Computed values

According to ωB97X-D3(BJ), gaseous WSCl⁻ (triplet, anion of: chlorosulfidotungsten) (remark: a ground state's spin is unsure) has a W-S distance of 2.138 Å, a W-Cl distance of 2.346 Å and a Cl-W-S angle of 180 degrees.